Calculated properties

orthorhombic SrSnO3 (space group C2221), neutral O self-interstitial (O_i), 40-atom cell; HSE06 hybrid DFT; calculated widest gap near the Fermi level 3.455 eV; calculated gap between filled and empty levels 3.455 eV [experiment: undoped SrSnO3 (perovskite, Pnma): optical gap 4.06 eV]
antiperovskite Ti3InN; Hartree-Fock (remark: doubtful); calculated widest gap near the Fermi level 2.954 eV; calculated gap between filled and empty levels 2.954 eV
monoclinic Al8N7P (space group Cm), As at the N position (As_N) (site 1 of 7), 1 in 14; HSEsol; calculated widest gap near the Fermi level 1.212 eV; calculated gap between filled and empty levels 1.212 eV
Ti3Pt2NiSi3 (space group P3m1); HISS; calculated widest gap near the Fermi level 1.397 eV; calculated gap between filled and empty levels 1.397 eV
monoclinic Zn7S2Se5 (space group Cm), neutral Zn vacancy defect (Vac_Zn) (site 6 of 7), 42-atom cell; DFT (PBEsol) (remark: doubtful: the moment doesn't fit the electron count, so bands are partly filled on this k-mesh); calculated widest gap near the Fermi level 1.274 eV; calculated gap between filled and empty levels 0.000 eV
InAl5AsSb5 (space group P3m1), Cd substituting for Al (site 1 of 5), 1 in 20; r2SCAN meta-GGA (remark: doubtful); calculated widest gap near the Fermi level 0.574 eV
ThBaP₂O₈ (space group C2/c), neutral antisite thorium on the barium sublattice, 48-atom cell; HSE06 hybrid DFT; calculated widest gap near the Fermi level 5.549 eV; calculated gap between filled and empty levels 1.307 eV; net spin moment of the cell 2 μB; largest spin moment on one atom 0.993 μB
monoclinic Bi2AsS2 (space group C2/m); AM05; calculated widest gap near the Fermi level 0.242 eV; calculated gap between filled and empty levels 0.242 eV